formula; case; method; remark; activation energy E_a referenced to the path's starting point [eV]
alpha-Al2O3(1-102) bearing 4.1 terminal OH/nm² and 4.1 bridging OH/nm²; etch step *Al + *OH + HI(g) → *Al-I + H2O(g) (HI turning OH into H2O), cell area 1.22 nm²; r2SCAN+rVV10; "not checked against measurements; no saddle was found"; 0.00